Calculated properties

Q: What does PET-OMAD-S (machine-learned potential) give for orthorhombic Cd2HgTe3 (cadmium mercury telluride) [Cmc21]?
A: The polycrystalline shear modulus in the Voigt-Reuss-Hill approximation is 12.27 GPa, the polycrystalline Young's modulus (Hill) is 33.38 GPa, the mixing enthalpy with respect to P63mc CdTe and P63mc HgTe is 2.946 meV per atom, the Hill-averaged Poisson ratio is 0.361, the longitudinal acoustic velocity (polycrystalline average) is 2.941 km s⁻¹ and the speed of sound (shear waves, polycrystal) is 1.373 km s⁻¹.

Q: What does PET-OMat-S+D3(BJ) (machine-learned potential) give for tetragonal Mg2AgInSe4 (magnesium silver indium selenide) [I-42m]?
A: The polycrystalline shear modulus in the Voigt-Reuss-Hill approximation is 13.29 GPa, the polycrystalline Young's modulus (Hill) is 36.62 GPa, the elastic stiffness coefficient c11 is 62.67 GPa, the elastic stiffness coefficient c12 is 47.20 GPa, the elastic stiffness coefficient c13 is 43.90 GPa and the elastic stiffness coefficient c33 is 55.42 GPa.

Q: What does MACE-MPA-0+D3(BJ) (machine-learned potential) give for rhombohedral AlGaPbBr6 (aluminum gallium lead bromide) [R3]?
A: The polycrystalline shear modulus in the Voigt-Reuss-Hill approximation is 4.72 GPa, the polycrystalline Young's modulus (Hill) is 11.94 GPa, the elastic stiffness coefficient c11 is 20.66 GPa, the elastic stiffness coefficient c12 is 6.36 GPa, the elastic stiffness coefficient c13 is 1.43 GPa and the elastic stiffness coefficient c33 is 17.65 GPa.

Task: estimate the DFT-PBEsol result for triclinic CaAsP2 [P-1].
Answer: polycrystalline shear modulus in the Voigt-Reuss-Hill approximation 27.96 GPa, polycrystalline Young's modulus (Hill) 71.46 GPa, Hill-averaged Poisson ratio 0.278, longitudinal acoustic velocity (polycrystalline average) 5.014 km s⁻¹, speed of sound (shear waves, polycrystal) 2.781 km s⁻¹ and Debye characteristic temperature from elastic data 338.0 K

Task: estimate the hybrid DFT (HSE06) result for Cd3Zn2TeSe4 [Cm].
Answer: polycrystalline shear modulus in the Voigt-Reuss-Hill approximation 19.77 GPa, polycrystalline Young's modulus (Hill) 52.55 GPa, mixing enthalpy with respect to Cm Cd3Zn2Se5 and Cm Cd3Zn2Te5 11.73 meV per atom, Hill-averaged Poisson ratio 0.329, longitudinal acoustic velocity (polycrystalline average) 3.760 km s⁻¹ and speed of sound (shear waves, polycrystal) 1.898 km s⁻¹

Q: What does MACE-MPA-0 (machine-learned potential) give for Zr6C3O2 [C2/m]?
A: The polycrystalline shear modulus in the Voigt-Reuss-Hill approximation is 99.91 GPa, the polycrystalline Young's modulus (Hill) is 253.1 GPa, the Hill-averaged Poisson ratio is 0.267, the longitudinal acoustic velocity (polycrystalline average) is 6.860 km s⁻¹, the speed of sound (shear waves, polycrystal) is 3.869 km s⁻¹ and the Debye characteristic temperature from elastic data is 532.7 K.

Task: estimate the PET-OMat-S (machine-learned potential) result for orthorhombic Fe5Co6Si (iron cobalt silicide) [Immm].
Answer: polycrystalline shear modulus in the Voigt-Reuss-Hill approximation 77.71 GPa, polycrystalline Young's modulus (Hill) 200.4 GPa, Hill-averaged Poisson ratio 0.289, longitudinal acoustic velocity (polycrystalline average) 5.707 km s⁻¹, speed of sound (shear waves, polycrystal) 3.106 km s⁻¹ and Debye characteristic temperature from elastic data 459.0 K

Q: What does MACE-MPA-0 (machine-learned potential) give for In3Al3GaP2As5 [Cm]?
A: The polycrystalline shear modulus in the Voigt-Reuss-Hill approximation is 28.87 GPa, the polycrystalline Young's modulus (Hill) is 75.82 GPa, the highest phonon frequency at q = 0 for the cell used in the calculation is 401.3 cm^-1, the mixing enthalpy with respect to Cm In3Al4P2As5 and Cm In3Ga4P2As5 is -0.650 meV per atom, the Hill-averaged Poisson ratio is 0.313 and the Vickers hardness (empirical model) is 4.360 GPa.